formula, space group, expt., method, result
Eu4AmO(BO3)3, "Cm, no. 8", -, r2SCAN, states at Fermi level with spin-orbit coupling 0.94 per eV per atom
La2NiGeO6, "C2/m, no. 12", -, HSE06, sizes of the largest moments within atomic spheres (Ni) 1.71 μB
C20H14ClNO2, "P-1, no. 2", -, r²SCAN+rVV10, electron mass (at 2° from a) 4.8 m_e
In5S8, "F-43m, no. 216", -, r2SCAN, colour CIELAB (L*) 52; colour CIELAB (a*) -1; colour CIELAB (b*) -3; colour CIELAB (C*) 3
wurtzite GaP, P63mc, "GaP (cubic, F-43m): hole mass 0.6 m_e", r2SCAN, electron density of states mass 1.1 m_e; effective density of conduction states at 300 K 2.8e+19 per cm³; distance to the next conduction band 0.27 eV; hole mass 0.61 m_e; hole density of states mass 0.98 m_e; effective density of valence states at 300 K 2.4e+19 per cm³
ordered PbI0.75Br1.25, "P3m1, no. 156", -, r²SCAN+rVV10, electron mass (in the ab plane) 0.37 m_e
NbCoB4, "P6/mmm, no. 191", -, r2SCAN, mean interband ε2 from 800 to 2500 nm 40
CuInTiTe3, Cmcm, -, r²SCAN+rVV10, field gradient Vzz (Cu) 0.27 ×10²¹ V/m²; field gradient's asymmetry (Cu) 0.36; quadrupole coupling size (Cu) 1.43 MHz; highest NQR line (Cu) 0.729 MHz; field gradient Vzz (In) -0.79 ×10²¹ V/m²; field gradient's asymmetry (In) 0.01
EuCrAmSnO6, "F-43m, no. 216", -, r²SCAN+U, field gradient Vzz (Eu) 0.12 ×10²¹ V/m²; field gradient's asymmetry (Eu) 0.00; quadrupole coupling size (Eu) 2.53 MHz; highest NQR line (Eu) 0.760 MHz; field gradient Vzz (Cr) -0.42 ×10²¹ V/m²; field gradient's asymmetry (Cr) 0.00
TlBiHgF6, "P-31c, no. 163", -, r2SCAN, "electrons per atom (filled shells, Bi 6p) 1.0; band centre from the valence band top (filled shells, Bi 6p) -4.22 eV; electrons per atom (filled shells, Hg 5d) 9.9; band centre from the valence band top (filled shells, Hg 5d) -4.60 eV; electrons per atom (filled shells, F 2p) 5.6; band centre from the valence band top (filled shells, F 2p) -3.14 eV"
SmNi2Ge2, "I4/mmm, no. 139", -, r2SCAN, mean interband ε2 from 800 to 2500 nm 22
C8H26Br6O4S4Te, "P-1, no. 2", -, r²SCAN shifted to the HSE06 gap + spin-orbit coupling, refractive index at 589 nm (at 38° from c) 2.03; refractive index at 589 nm (at 20° from b) 2.06; refractive index at 589 nm (at 22° from a) 2.07
Ca4PtAg, "P4/mmm, no. 123", -, r2SCAN, nearest neighbours (Ca–Pt) 3.04 Å; nearest neighbours (Ca–Ag) 3.14 Å
TaRhGa, "P-62m, no. 189", -, r2SCAN, states at the Fermi level 0.49 per eV per atom
Tl5SbSe6, C2/m, -, r²SCAN+rVV10, volume 27.5 Å³/atom
Zr6Ge2B, "P-62m, no. 189", -, r2SCAN, volume 19.1 Å³/atom
La2Rh4SnAs3, "P-4m2, no. 115", -, r2SCAN, "electrons per atom (filled shells, Sn 5s) 1.3; band centre from the Fermi level (filled shells, Sn 5s) -7.91 eV; electrons per atom (filled shells, Sn 5p) 2.5; band centre from the Fermi level (filled shells, Sn 5p) -3.57 eV; electrons per atom (filled shells, As 4s) 1.5; band centre from the Fermi level (filled shells, As 4s) -11.90 eV"
LaPd3Zn2, P6/mmm, -, r2SCAN, interband ε2 (0.5 eV) 63; interband ε2 (0.75 eV) 50; interband ε2 (1 eV) 28; interband ε2 (1.25 eV) 24; interband ε2 (1.5 eV) 23; interband ε2 (2 eV) 15
Na2LiGdI6, C2, -, r²SCAN+rVV10, magnetic moment 0.70 μB/atom
BaZn2F6, P-31m, -, r2SCAN, electron effective mass 0.54 m_e
Sc3MgGa2, "P4/mmm, no. 123", -, r2SCAN, absorption of a small sphere in water (400 to 700 nm) 17 μm²/μm³; absorption of a small sphere in water (700 to 1350 nm) 3.4 μm²/μm³
Cu8GeSe6, Cc, -, r2SCAN, mean Bader basin volume (Cu) 13.9 Å³; mean Bader basin volume (Ge) 14.9 Å³; mean Bader basin volume (Se) 25.0 Å³
La3AuGa2, "P4/mmm, no. 123", -, r2SCAN, colour CIELAB (L*) 83; colour CIELAB (a*) -5; colour CIELAB (b*) 5; colour CIELAB (C*) 7
I-phase Cu2MoS4, -, -, r²SCAN+rVV10, volume 20.8 Å³/atom